Compound	Symmetry	System	Functional	Result	measured
caesium hexafluorotantalate (CsTaF6)	R-3, #148	-	DD-RSH-CAM	computed minimum direct band gap 13.60 eV	-
Ru4FeAl3	P4/mmm	-2.25% uniaxial strain along [001], other dimensions held	r2SCAN meta-GGA	magnetic moment per atom 0.00 μ_B/atom	-
CsZn2I5	C2, #5	-	HSE06 hybrid DFT	Debye temperature (elastic) 80.36 K	-
NbSb	P2_13, #198	-	PET-OMat-S (machine-learned potential)	polycrystalline P-wave velocity 4.861 km s⁻¹; transverse sound velocity v_t of the polycrystalline aggregate 2.535 km s⁻¹; Debye temperature (elastic) 309.0 K	-
4H-stannic sulfide	-	pressure: 4 GPa	MACE-MPA-0+D3(BJ) (machine-learned potential)	cell volume per atom 20.6 Å3/atom	-
SrLi2O2	I4_1/amd, #141	-	r2SCAN meta-GGA	CBM effective mass 0.47 m0	-
cubic caesium lead chloride	Pm-3m, #221	under biaxial strain of +0.5% in the (001) plane	r2SCAN meta-GGA	mass density 4.039 g/cc; average nearest-neighbor distance 3.074 Å; shortest center-to-vertex distance in the Cl coordination polyhedron 2.829 Å; longest Cl bond length in the first coordination shell 2.848 Å; (001) out-of-plane strain -0.143 %	unstrained CsPbCl3 (cubic perovskite, Pm-3m): density 4.168 g/cm³ (323 K, X-ray density)
InAl5P6	C222, #21	under biaxial strain of -1.5% in the (001) plane	r2SCAN meta-GGA	cell volume per atom 20.9 Å3/atom	-